Simulation summary

Crystal  Symmetry  Case  Functional  Remark  Result  observed
PdIn  P6/mmm  -  PBEsol  -  density of states within about 0.2 eV of the Fermi level 0.405 states/eV per atom; energy relative to the CsCl type structure 27.04 meV/atom  -
tetragonal InPbTe₂  P4/mmm, tetragonal  same cell size and shape as InGeTe₂  LDA  -  density of states within about 0.2 eV of the Fermi level 0.387 states/eV per atom; mean Fermi velocity 6.265 10⁵ m/s  -
tetragonal Nb₃Ru  P4/mmm, tetragonal  -  r2SCAN+rVV10  -  density of states within about 0.2 eV of the Fermi level 0.511 states/eV per atom; mean Fermi velocity 5.822 10⁵ m/s  -
tetragonal EuSrTi₂O₆  I4̄2m, tetragonal  -  OFR2  -  density of states within about 0.2 eV of the Fermi level 0.972 states/eV per atom; spin polarisation near the Fermi level 87.83 %; largest spin moment on one atom 6.253 μB  -
VRuNiPt  Pmmm  -  WC  -  density of states within about 0.2 eV of the Fermi level 0.964 states/eV per atom; mean Fermi velocity 2.715 10⁵ m/s  -
tetragonal Pt₂Ni₃  I4/mmm, tetragonal  same cell size and shape as Pt₂Ag₃  HSEsol  -  density of states within about 0.2 eV of the Fermi level 0.445 states/eV per atom; spin polarisation near the Fermi level -42.62 %; largest spin moment on one atom 1.355 μB  -
tetragonal Y₃PdMg₂  P4/mmm, tetragonal  -  WC  -  density of states within about 0.2 eV of the Fermi level 0.885 states/eV per atom  -
PdPt  Cmmm  -  optPBE-vdW  doubtful: the cells may differ in a second way, such as a distortion that only some of them made, so their differences needn't come from the stated change  density of states within about 0.2 eV of the Fermi level 1.334 states/eV per atom  -
hexagonal Zr₆FeGaSn  P6̄, hexagonal  under biaxial strain of -1% in the (0001) plane  LAK  -  density of states within about 0.2 eV of the Fermi level 1.041 states/eV per atom  -
orthorhombic Sr₄Ag₃Ga  Pmm2, orthorhombic  same cell size and shape as Sr₄Zn₃Ga  r2SCAN+SOC  -  density of states within about 0.2 eV of the Fermi level 0.729 states/eV per atom  -
orthorhombic Y₄IrO₃  Cmmm, orthorhombic  -  PBEsol  -  density of states within about 0.2 eV of the Fermi level 0.542 states/eV per atom  -
rhombohedral Ni₂Cu₄Al  R3m, rhombohedral  under biaxial strain of -2.4% in the (0001) plane  PBEsol  -  density of states within about 0.2 eV of the Fermi level 0.611 states/eV per atom; largest spin moment on one atom 0.236 μB; energy relative to the unstrained cell 14.91 meV/atom; mean in-plane stress, positive in tension -9.129 GPa  -
tetragonal YbScRh₂Te₂  P4̄m2, tetragonal  under biaxial strain of -0.5% in the (001) plane  r2SCAN-L  -  density of states within about 0.2 eV of the Fermi level 0.565 states/eV per atom; energy relative to the unstrained cell 0.664 meV/atom; mean in-plane stress, positive in tension -0.844 GPa  -
orthorhombic Pt₃Se  Cmcm, orthorhombic  at a pressure of 12 GPa  PBEsol  -  density of states within about 0.2 eV of the Fermi level 0.705 states/eV per atom  -
A15 Nb  -  -  r²SCAN  -  density of states within about 0.2 eV of the Fermi level 1.388 states/eV per atom  -
hexagonal RbKHgSb  P6̄m2, hexagonal  -  LDA  -  density of states within about 0.2 eV of the Fermi level 0.548 states/eV per atom  -
η-AuSn₄  Ccce, orthorhombic  shear strain of +2.25% between the [100] and [010] directions  PBEsol  -  density of states within about 0.2 eV of the Fermi level 0.438 states/eV per atom; shear stress 0.013 GPa  -
Ag4Au5Mn  P2/m  -  HSEsol  not the ground state  density of states within about 0.2 eV of the Fermi level 0.269 states/eV per atom; spin polarisation near the Fermi level -10.75 %; largest spin moment on one atom 4.507 μB  -
orthorhombic GeSi₆C  Amm2, orthorhombic  +0.75% uniaxial strain parallel to [001]  optB88-vdW  -  density of states within about 0.2 eV of the Fermi level 0.074 states/eV per atom  -
tetragonal Ti₄RuCo₄Ni  P4/mmm, tetragonal  -  PBEsol  -  density of states within about 0.2 eV of the Fermi level 0.973 states/eV per atom  -
D023 MnPd₃  -  -  SCAN  -  density of states within about 0.2 eV of the Fermi level 0.657 states/eV per atom; spin polarisation near the Fermi level -39.37 %; largest spin moment on one atom 4.180 μB  ordered moment 4.1 μB (long-period Cu3Au-type superlattice, powder, for Mn, neutron diffraction)
monoclinic VSn₂S₄Se₂  C2/m, monoclinic  same cell size and shape as TaSn₂S₄Se₂  rVV10  -  density of states within about 0.2 eV of the Fermi level 0.599 states/eV per atom; spin polarisation near the Fermi level 53.09 %; largest spin moment on one atom 1.065 μB  -
orthorhombic Ge₅Si₄C  Imm2, orthorhombic  under biaxial strain of +0.5% in the (001) plane  BEEF-vdW  -  density of states within about 0.2 eV of the Fermi level 0.073 states/eV per atom  -
tetragonal Ti₅Ni₃  P4/mmm, tetragonal  -  TPSS  -  density of states within about 0.2 eV of the Fermi level 1.074 states/eV per atom  -